Simulation summary

PBE+U gives Ag₃FeMn₂O₆ (space group P3̄m1) a computed E_CBM − E_VBM over the mesh k-points only (may exceed the true Eg, taken as 0 if below 0.1 eV) of 0.00 eV.
LAK predicts that Cs2TiCl6 (space group Fm-3m) (remark: doubtful: it includes the strain energy of another functional's geometry) has a formation energy of -2.22 eV/atom. As measured, it has a formation enthalpy of -1797 kJ/mol.
PBEsol gives BaSe₃ (space group P4̄2₁m) (ε_biax = +2.25% in the (001) plane, all other strains zero) a lowest optical-branch frequency at the BZ center (negative for an imaginary mode) of 52.51 cm⁻¹.
PET-OMAD-S (machine-learned potential) predicts that Zn2Ge2N3Cl3 (space group R3) (remark: without LO-TO splitting) has an ω_max(Γ) of 713 cm⁻¹.
rev-vdW-DF2 gives WMoTe4 (space group P-6m2) (-1.6% biaxial strain in the (0001) plane) a computed Eg (direct) of 1.030 eV.
MACE-MPA-0 (machine-learned potential) predicts that MnFe2Co3Ni6 (space group Pmm2) (remark: without LO-TO splitting) has an ω_max(Γ) of 259 cm⁻¹.
MACE-MPA-0 (machine-learned potential) predicts that Zr2CrSi6 (space group C222) (-3.6% biaxial strain in the (100) plane) has a volume of 14.3 Å3/atom.
rSCAN gives a sheet of MgPbO2 a computed E_gap of 3.17 eV.
RPBE gives ordered W₀.₅Mo₀.₅ (space group Cmmm) ((100) biaxial strain, ε = -3%) a N(E) within ~0.2 eV of EF of 0.545 states/eV per atom.
SevenNet-l3i5 (machine-learned potential) gives ordered Ta₀.₅Nb₀.₅O₂ (space group P2₁/c) a G_VRH of 72.56 GPa, a VRH Young's modulus of 197.0 GPa, a VRH Poisson's ratio of 0.357, a longitudinal sound velocity vl (polycrystalline) of 6.528 km s⁻¹, a polycrystalline transverse sound velocity of 3.074 km s⁻¹ and a θD from elastic constants of 447.7 K.
LDA gives Ta (space group Fm3̄m) a N(E) within ~0.2 eV of EF of 1.220 states/eV per atom and a mean magnitude of the group velocity on the Fermi surface of 5.739 10⁵ m/s.
r2SCAN predicts that ordered Ta₀.₂₅Nb₀.₇₅N (space group R3̄m) (at 1.5 GPa) has a volume of 10.7 Å3/atom.